DFT results

## hexagonal SrCaO2 (space group P-6m2), +2% axial strain in the [1-100] direction
GGA-PBEsol results
lattice parameter a: 3.457 Å
lattice parameter c: 5.976 Å
crystal density: 4.348 g/cm³
mean nearest-neighbor separation: 2.449 Å
minimum first-shell coordination distance d_min of Ca: 2.427 Å
first-shell Ca bond distance (max.): 2.477 Å

## rhombohedral GaAlAsSb (space group R3m)
GGA-PBE results
remark: doubtful: the gap is so narrow that the bands may be inverted
CBM effective mass: 0.05 m₀

## tetragonal TaVSe5 (space group I4mm), pressurized to 3 GPa
MACE-MPA-0 (machine-learned potential) results
cell volume per atom: 35 A^3/atom

## hexagonal Co4In3Al7 (space group P6_3/mmc)
GGA-PBE results
formation energy: -0.3 eV atom⁻¹